First-principles data

Y-Cu-In compound Y2Cu2In in P4/mbm, No. 127 by r²SCAN-L (remark: doubtful: it includes the strain energy of another functional's geometry) => formation energy from the elements -0.41 eV atom⁻¹
Ge2 Nb1 Si2 W1 in C2/m, No. 12, at 2.5 gigapascals by WC => density of states within about 0.2 eV of the Fermi energy 0.259 states/eV per atom
GaSc3N3As in P3m1 by TASK => theoretical lowest direct bandgap 0.310 eV
palladium nickel boride (PdNi2B) in Cmcm, No. 63, ε_biax = -0.5% in the (001) plane by SCAN => density of states within about 0.2 eV of the Fermi energy 0.594 states/eV per atom
Pd-Pt compound Pd6Pt in C2/m, No. 12 by DFT (PBEsol) => density of states within about 0.2 eV of the Fermi energy 2.067 states/eV per atom
Mg2FeTaN4 in P2/m by DFT (r2SCAN) (remark: not the ground state; doubtful: it includes the strain energy of another functional's geometry) => formation energy from the elements -0.90 eV atom⁻¹
Nb-Mo-Cu compound Nb2MoCu in P4/mmm, No. 123 by DFT (LDA) => density of states within about 0.2 eV of the Fermi energy 0.783 states/eV per atom, ⟨v_F⟩ 3.524 10⁵ m/s
Br1 C3 F3 N2 S3 in P21/m, No. 11 by r²SCAN+D3(BJ)+SOC => formation energy from the elements -0.38 eV atom⁻¹
Ni3AgCu2Al2 in Pmmm by hybrid DFT (HSE06) => compression modulus 153 GPa
Ge3 S1 Se4 Te1 in P3m1, No. 156, in the unit cell of Pt3TeSSe4 by rev-vdW-DF2 => optical reflectivity at a wavelength of 589 nm 78.47 %, real refractive index (589 nm) 1.589, extinction coefficient at 589 nm 4.776, real refractive index (193 nm) 1.077, extinction coefficient at 193 nm 1.589
Ga1 In1 S1 Te1 in R3m, No. 160, Cm ordering, 100% unlike pairs by PET-OMat-S (machine-learned potential) (remark: doubtful: it includes the strain energy of another functional's geometry) => formation energy from the elements -0.41 eV atom⁻¹
lanthanum cerium copper silicide (LaCeCu2Si2) in P-3m1, No. 164 by DFT (r2SCAN) => mean atomic volume 20.9 Å^3/atom
Mg2LiAlSe4 in I-42m by MACE-MPA-0+D3(BJ) (machine-learned potential) => formation energy from the elements -1.18 eV atom⁻¹
ordered Ir3Sn0.5Ge0.5 in P4/nbm, No. 125 by MS1 (remark: doubtful: it includes the strain energy of another functional's geometry) => formation energy from the elements 0.03 eV atom⁻¹
Cu-Co-Ru compound Cu3Co4Ru in Cm, No. 8 by PET-OMat-S (machine-learned potential) => formation energy from the elements 0.19 eV atom⁻¹
As2 B6 Mn21 in Fm-3m, No. 225 by DFT (PBE) => max. atomic spin moment m_s 2.400 μB